[HISS] H interstitial adjacent to the In-terminated InP(001)/HfO2 interface, 6.2 Å into the InP from interface 2, the lower cation-terminated (001) face of InP against HfO2, bonded to 1 P at charge +1, bonded to 1 In at charge -1 (remark: one site in one model; shallow levels aren't counted; its depth differs with its charge): stable charge with the Fermi level at the VBM of InP = 1 e, stable charge with the Fermi level at the CBM of InP = -1 e